rhombohedral Ti<sub>2</sub>CBi<sub>2</sub> [R-3m, #166]
functional: vdW-DF-cx
ΔH<sub>f</sub>: -0.55 eV atom⁻¹

GaVCl3 [R3c]
functional: r2SCAN+rVV10
ΔH<sub>f</sub>: -1.31 eV atom⁻¹

tetragonal vanadyl arsenate (VO(AsO<sub>4</sub>)) [P4/n, #85]
functional: r2SCAN
ΔH<sub>f</sub>: -1.86 eV atom⁻¹

triclinic TcSn<sub>4</sub>Ti<sub>14</sub>CeO<sub>40</sub> [P1, #1]
functional: r2SCAN
ΔH<sub>f</sub>: -2.92 eV atom⁻¹

orthorhombic ThAgCsTe<sub>3</sub> [Cmcm, #63]
functional: r2SCAN
ΔH<sub>f</sub>: -1.24 eV atom⁻¹

orthorhombic CdPd<sub>7</sub>Mg<sub>2</sub>B<sub>2</sub> [Cmmm, #65]
functional: r2SCAN
ΔH<sub>f</sub>: -0.47 eV atom⁻¹

orthorhombic ReMo<sub>11</sub>Al<sub>8</sub>N<sub>24</sub> [Amm2, #38]
functional: r2SCAN
ΔH<sub>f</sub>: -0.93 eV atom⁻¹

triclinic V<sub>3</sub>MgO<sub>6</sub> [P1, #1]
functional: r2SCAN+U+rVV10
ΔH<sub>f</sub>: -2.56 eV atom⁻¹

orthorhombic PtLa<sub>2</sub> [Pnma, #62]
functional: r2SCAN
ΔH<sub>f</sub>: -0.81 eV atom⁻¹

orthorhombic Ni<sub>2</sub>CoN [Cmmm, #65]
functional: r2SCAN
ΔH<sub>f</sub>: 0.10 eV atom⁻¹

Sc2NiAs [Amm2]
functional: r2SCAN
ΔH<sub>f</sub>: -0.99 eV atom⁻¹

BaTaO3 [Pn-3]
functional: r2SCAN
ΔH<sub>f</sub>: -2.98 eV atom⁻¹

Sc23TaTe12S24 [Pmm2]
functional: HSEsol
ΔH<sub>f</sub>: -1.86 eV atom⁻¹

rhombohedral Cr<sub>4</sub>HO<sub>6</sub> [R3, #146]
functional: r2SCAN+U
ΔH<sub>f</sub>: -1.95 eV atom⁻¹

hexagonal Tm<sub>3</sub>Li<sub>4</sub>Sb<sub>2</sub> [P-62m, #189]
functional: r2SCAN
ΔH<sub>f</sub>: -0.28 eV atom⁻¹

monoclinic Sn<sub>2</sub>Zn<sub>2</sub>As<sub>3</sub>N [C2, #5]
functional: HSE06
ΔH<sub>f</sub>: -0.09 eV atom⁻¹

trigonal Al<sub>4</sub>Ga<sub>2</sub>O<sub>9</sub> [P3c1, #158]
functional: r2SCAN
ΔH<sub>f</sub>: -2.89 eV atom⁻¹

Ga2Sb4O9 [P21]
functional: r2SCAN+rVV10
ΔH<sub>f</sub>: -1.63 eV atom⁻¹

orthorhombic Sn<sub>5</sub>O<sub>8</sub> [Pca2<sub>1</sub>, #29]
functional: r2SCAN+rVV10
ΔH<sub>f</sub>: -1.77 eV atom⁻¹

rhombohedral zinc hexafluorostannate (ZnSnF<sub>6</sub>) [R-3, #148]
functional: r2SCAN
ΔH<sub>f</sub>: -2.69 eV atom⁻¹

BaIrZn [P4/nmm]
functional: r2SCAN
ΔH<sub>f</sub>: -0.22 eV atom⁻¹

tetragonal Al<sub>4</sub>Sr<sub>7</sub>O<sub>12</sub>Te [P4/mmm, #123]
functional: r2SCAN
ΔH<sub>f</sub>: -3.07 eV atom⁻¹

ZrNbSi [Pnma]
functional: r2SCAN
ΔH<sub>f</sub>: -0.81 eV atom⁻¹

monoclinic lithium metagermanate (Li<sub>2</sub>GeO<sub>3</sub>) [C2/c, #15]
functional: r2SCAN
ΔH<sub>f</sub>: -2.13 eV atom⁻¹